[r²SCAN] zinc-blende GaSb (space group F-43m), Mn_Ga center, charge state -1, 5 unpaired electrons: separation between the manganese atom and each of its 4 nearest antimony atoms = 2.68 Å, Mn–Sb bond-stretching force constant (4 nearest Sb neighbours) = 5.0 eV/Å²